Task: estimate the transition-state theory on optB88-vdW//r²SCAN+rVV10 result for tricarbonyl(trimethylenemethane)ruthenium adsorbed on a full inhibitor layer of (dimethylamino)dimethyl(octyl)silane (bound by SiMe2(nOct)(NMe2) + H* → SiC10H23* + C2H7N; 2.8 per nm²), less one molecule per cell, on amorphous SiO2 with 4.1 OH per nm² (1.45 nm² cell, gas at 10 Pa) (remark: not checked against measurements; one patch of a glass that a learned potential made; the reference layer relaxed to a lower form; the slab has a lower form; with estimated vibrations).
Answer: log10 θeq of the intact molecule at 250 °C, neglecting reactions -5.3

Q: What does transition-state theory on r²SCAN+rVV10 give for bis(ethylcyclopentadienyl)ruthenium adsorbed on a full inhibitor layer of FC6H4NH2 (bound by FC6H4NH2 → C6H5NF* + ½ H2; 2.5 per nm²), less one molecule per cell, on Ru (0001), bare (1.57 nm² periodic slab, gas held at 10 Pa) (remark: not checked against measurements; with estimated vibrations)?
A: The log10 θeq of the intact molecule at 250 °C, neglecting reactions is -4.7.

Task: estimate the transition-state theory on optB88-vdW//r²SCAN+rVV10 result for tricarbonyl(trimethylenemethane)ruthenium adsorbed on a full inhibitor layer of butylsilane (bound by SiH3(nBu) → SiC4H11* + ½ H2; 5.6 per nm²), less one molecule per cell, on clean (100) surface of TiN (1.78 nm² periodic slab, gas held at 10 Pa) (remark: not checked against measurements; with estimated vibrations).
Answer: log10 θeq of the intact molecule at 250 °C, neglecting reactions -7.6

Q: What does transition-state theory on rev-vdW-DF2//r²SCAN+rVV10 give for bis(cyclopentadienyl)dimethylhafnium adsorbed on a full inhibitor layer of acetic acid (bound by AcOH → C2H3O2* + ½ H2; 6.7 per nm²) on Cu (111), bare (1.48 nm² periodic slab, gas held at 10 Pa) (remark: not checked against measurements; with estimated vibrations)?
A: The log10 θeq of the intact molecule at 250 °C, neglecting reactions is -11.1.